Calculated properties

Compound & Symmetry & System & Method & Result \\
\hline
Ru6PtNi2 & P-3m1, No. 164 & at a pressure of 3 GPa & DFT-r2SCAN & lattice constant a 2.658 Å; lattice constant c 19.25 Å; density 12.95 g/cm³; mean distance to the nearest neighbour 2.590 Å; shortest distance from Ru to its first shell of neighbours 2.576 Å; longest distance from Ru to its first shell of neighbours 2.789 Å \\
HgO & I4/mmm & - & PBEsol+D3(BJ) & density of states within about 0.2 eV of the Fermi level 0.378 states/eV per atom; mean Fermi velocity 3.349 10⁵ m/s \\
FeCo2Pt4Ni & P2/m & - & DFT-r2SCAN & density of states within about 0.2 eV of the Fermi level 0.760 states/eV per atom; spin polarisation near the Fermi level -61.80 %; largest spin moment on one atom 3.251 μB \\
Ba2SiSe2S2 & P21/m, No. 11 & - & DFT-HSE06 & volume 29.0 Å³/atom \\